Crystal & Space group & System & Method & Remark & ⟨σ$_∥$⟩ (tension positive) [GPa] \\
\hline
Sn$_2$GeSeTe$_2$ & P$\bar{3}$m1 & -0.8% biaxial strain in the (0001) plane & GGA-PBE & - & -0.548 \\
Y2RhZn & P4/mmm & +3% biaxial strain in the (001) plane & GGA-PBEsol & - & 3.660 \\
intermetallic NiCu$_3$ & R$\bar{3}$m & -1% biaxial strain in the (0001) plane & GGA-PBE & doubtful & -3.318 \\
ordered Sn$_{0.125}$Ge$_{0.875}$ & P3m1 & +3% biaxial strain in the (0001) plane, other dimensions held & GGA-PBEsol & - & 4.078 \\